| Compound | Space group | System | Theory | Remark | Result |
|---|---|---|---|---|---|
| MnFe7(1 0 0) | I4/mmm, No. 139 | thickness t = 7.9 Å | r²SCAN | doubtful | work function 4.7 eV |
| ZrAuCu4 | F-43m, No. 216 | neutral Au on the Cu site, 24-atom supercell, elemental reference states | LDA | doubtful: it includes the strain energy of another functional's geometry | defect formation enthalpy ΔH_f -0.2 eV |
| cubic antiperovskite Ba3SnO | - | Cl-on-O substitution, 1 in every 8 substituted | B3LYP | - | total spin magnetic moment of the cell 3 Bohr magnetons; largest local spin magnetic moment μ_spin 0.026 Bohr magnetons |
| ordered Ta0.5Nb0.5Ge2 | C2/m, No. 12 | - | HSE | - | density of states within about 0.4 eV of the Fermi energy 0.238 states/eV per atom |
| Hf3Zr2Mn | Cmmm | (100) surface, 7.3 Å film | LDA | - | density of states within about 0.2 eV of the Fermi energy 1.563 states/eV per atom |
| Ba2LuIrO6 | Fm-3m, No. 225 | - | GGA-PBEsol | - | density of states within about 0.4 eV of the Fermi energy 0.409 states/eV per atom; spin polarisation in the vicinity of the Fermi level -30.01 %; largest local spin magnetic moment μ_spin 0.896 Bohr magnetons |
| AsTeS2 | P1 | - | PET-OMat-S+D3(BJ) (machine-learned potential) | doubtful: it relaxed to a cell whose proportions differ from the given one's by over 8% | G_VRH 11.86 GPa; isotropic Young's modulus in the Voigt–Reuss–Hill (VRH) scheme 27.25 GPa; Voigt-Reuss-Hill Poisson ratio ν_VRH 0.148 |
| Na2TiF6 | P-31m, No. 162 | neutral Ti on the Na site, 27-atom simulation cell | HSE | - | total spin magnetic moment of the cell 3 Bohr magnetons |
| Sr2P2O7 | C2/m, No. 12 | - | GGA-PBEsol | - | enthalpy of formation -2.8 eV atom⁻¹ |
| Ba2Zn2O2SeTe | P3m1 | (11-20) surface, 4.2 Å film | GGA-PBEsol | - | surface formation energy 0.4 J m-2 |
| Y3RuAu2 | P4/mmm, No. 123 | neutral Ru on the Au site, 24-atom supercell, elemental reference states | GGA-PBEsol | doubtful | defect formation enthalpy ΔH_f 1.1 eV |
| BaAg2Zn2 | I4/mmm, No. 139 | Hg-on-Zn substitution, 1 in every 10 substituted | r2SCAN+D3(BJ) | - | density of states within about 0.4 eV of the Fermi energy 0.465 states/eV per atom |